Computed values

At the Boltzmann equation in r2SCAN level, Ba2MnTe3 (#62) (temperature: 500, grain: 50) shows an average phonon broadening relative to mode frequency at 500 K from the BTE with the r2SCAN functional of 3.00 % and a Wigner coherence term as a fraction of the total lattice thermal conductivity at 500 K (r2SCAN, Boltzmann transport) of 20.92 %.